DFT results

Compound; Case; Method; Remark; ¹⁷O quadrupolar coupling constant C_Q [MHz]
amorphous form of InGaZnO4; O atom (bonded to 1 In, 1 Ga and 2 Zn at 1.84 to 2.51 Å), defect-free quenched configuration #8; r2SCAN with semicore states; "such values missed their lab check; a learned potential made the glass"; 2.62